DFT (r2SCAN) predicts that an O atom (bonded to 4 In; 2.58 Å from the defect) at interstitial H (charge +1; as a hydroxyl; nearest metals In at 2.4 Å, In at 2.7 Å, Zn at 2.8 Å, Ga at 2.8 Å and In at 2.9 Å) in InGaZnO4 (amorphous) (remark: not checked against measurements; a learned potential made the glass; without the cell's charged background, about 0.2 eV higher per unit of positive charge; with the core hole its sign may differ) has an initial-state ΔBE(O 1s) vs. the O mean in the defect-free film of 0.31 eV and an initial-state ΔBE(O 1s) vs. the same atom without the defect of 0.02 eV.